We ran HISS on N on O's site near the interface of SiO2 on Si3N4 (1.4 Å into the amorphous SiO2 from interface 2, at a site bonded to 2 Si) (remark: one site in one model; shallow levels aren't counted) and found that its equilibrium charge state for EF = E_VBM of a-Si3N4 is 1 e and its stable charge state at the CBM of amorphous Si3N4 is -1 e.